reaction [Ti(OH)4(H2O)2] + C7H6O3 ⇌ [Ti(C7H4O3)(OH)2(H2O)2] + 2 H2O in aqueous solution, ligand, in any protonation state: salicylate by ωB97M-V/SMD//B3LYP-D4 with no outer waters (remark: not checked against measurements, and ωB97M-V/SMD's mean absolute error on binding constants is 8.1 log units) -> logarithmic equilibrium constant log K at 25 °C 7.2, standard reaction free energy ΔG° at 25 °C -40.8 kJ mol⁻¹
the gas-phase dissociation CF3SH → CF3S + H, parent molecule: trifluoromethanethiol by r2SCAN-D4//ωB97X-D3(BJ) (remark: not checked against measurements) -> dissociation energy at 0 K 3.74 eV